{"formula": "Ir-Pd-Zn compound IrPd2Zn5", "sg": "I4/mmm", "case": "(100)-oriented surface, 3.9 Å thin film", "xc": "r2SCAN", "remark": "doubtful", "mean density of states in a window of roughly ±0.2 eV centred on E_F [states/eV per atom]": 0.438}
{"formula": "L10 PtV (110) surface", "case": "5.7 Å thin film", "xc": "BEEF-vdW", "mean density of states in a window of roughly ±0.2 eV centred on E_F [states/eV per atom]": 1.211}
{"formula": "Ca-Cu-Al compound CaCu2Al2", "sg": "P4/nmm", "case": "(100)-oriented surface, 8.3 Å thin film", "xc": "r2SCAN+rVV10", "remark": "doubtful", "mean density of states in a window of roughly ±0.2 eV centred on E_F [states/eV per atom]": 0.505}
{"formula": "TiVO4 (titanium vanadium oxide)", "sg": "Pmma", "case": "(110)-oriented surface, 6.6 Å thin film", "xc": "PBEsol", "mean density of states in a window of roughly ±0.2 eV centred on E_F [states/eV per atom]": 0.297, "spin polarization around the Fermi energy [%]": 87.22, "maximum spin magnetic moment on a single atom [Bohr magnetons]": 1.224}
{"formula": "Ca3IrAl3Si2 (calcium iridium aluminum silicide)", "sg": "P-62m", "case": "(10-10)-oriented surface, 11.8 Å thin film", "xc": "r2SCAN+rVV10", "mean density of states in a window of roughly ±0.2 eV centred on E_F [states/eV per atom]": 0.567}
{"formula": "ScTaN2 (scandium tantalum nitride)", "sg": "P63/mmc", "case": "(11-20)-oriented surface, 7.6 Å thin film", "xc": "PBEsol", "mean density of states in a window of roughly ±0.2 eV centred on E_F [states/eV per atom]": 0.385}
{"formula": "Ba-Sr-Zn-Ga compound Ba2SrZn2Ga2", "sg": "R-3m", "case": "(11-20)-oriented surface, 11.2 Å thin film", "xc": "HISS", "mean density of states in a window of roughly ±0.2 eV centred on E_F [states/eV per atom]": 0.652}
{"formula": "Ti-Ta-Zn compound Ti2Ta2Zn", "sg": "Fmmm", "case": "(010)-oriented surface, 8.7 Å thin film", "xc": "SOGGA", "mean density of states in a window of roughly ±0.2 eV centred on E_F [states/eV per atom]": 1.373}
{"formula": "Hf-Mn-Rh compound Hf5MnRh4", "sg": "P4/mmm", "case": "(110)-oriented surface, 9.0 Å thin film", "xc": "r2SCAN+rVV10", "remark": "doubtful", "mean density of states in a window of roughly ±0.2 eV centred on E_F [states/eV per atom]": 0.528}
{"formula": "Zr-Ru-Pd compound Zr2RuPd", "sg": "P4/mmm", "case": "(110)-oriented surface, 4.6 Å thin film", "xc": "v2-sregTM", "mean density of states in a window of roughly ±0.2 eV centred on E_F [states/eV per atom]": 0.729}
{"formula": "Co-Cu-Al compound Co3Cu2Al8", "sg": "Cmmm", "case": "(110)-oriented surface, 19.6 Å thin film", "xc": "LDA", "mean density of states in a window of roughly ±0.2 eV centred on E_F [states/eV per atom]": 0.396}
{"formula": "Ba-Cu-Al compound BaCu2Al", "sg": "Pmmn", "case": "(010)-oriented surface, 13.9 Å thin film", "xc": "HSE06", "remark": "doubtful", "mean density of states in a window of roughly ±0.2 eV centred on E_F [states/eV per atom]": 0.455}